Calculated properties

MgCp2 adsorbed on fluorinated anatase TiO2(101), with 5.2 terminal F and 5.2 bridging F per nm², molecular adsorption, coverage 0.86 nm⁻²
functional: r2SCAN+rVV10
remark: partly dissociated, with a bond stretched by over 18%; the gap nearly closes, so it's sensitive to the cell and method
shortest bond from adsorbate Mg to surface F: 2.00 Å
largest Δd(Mg-C) on adsorption: 1.418 Å
maximum adsorption-induced C–C bond length change: 0.044 Å